DFT results

With MACE-MPA-0 (machine-learned potential), we obtain for IrPt4 in I4/m (-2% uniaxial strain along [110]) a total energy per atom referenced to zero strain of 3.984 meV/atom and a σ (uniaxial, tension positive) of -4.212 GPa.
With DFT (PBEsol), we obtain for anatase titania in #141 (shear strain of +1.5% between the [001] and [100] directions) a total energy per atom referenced to zero strain of 0.353 meV/atom and a shear stress τ of 0.703 GPa.